Computed values

Crystal, Case, Functional, Remark, Shift of the vacuum level by the adsorbate (relative to the adsorbate-free surface) [eV]
"hydroxylated m-HfO2(-111) surface with terminal OH, bridging OH and H2O coverages of 2.3, 2.3 and 2.3 nm⁻²", "intact adsorbed acetic acid, coverage = 0.76/nm2", r2SCAN on r2SCAN+rVV10 geometries, "at best metastable, as a reacted form is lower", -0.39